According to HSE06, monoclinic ordered Cs<sub>0.5</sub>K<sub>1.5</sub>SeS<sub>2</sub> (space group Cm, monoclinic) (remark: doubtful: it includes the strain energy of another functional's geometry) has an energy of mixing from CsK3Se6 and CsK3S6 in the Cm structure of 8.288 meV/atom.
According to rigid-ion Morse (force field), a (001) slab of clinopyroxene MgGeO<sub>3</sub> (7.7 Å thick) has a surface energy of 1.70 J/m2.